Computed values

- HfTaSi [I4/mmm, No. 139]: r²SCAN+rVV10 shear modulus 74 GPa, Young's modulus of elasticity 195 GPa
- Zr8Ge7RuO32 [C2, No. 5]: HSE06 calculated band gap 2.43 eV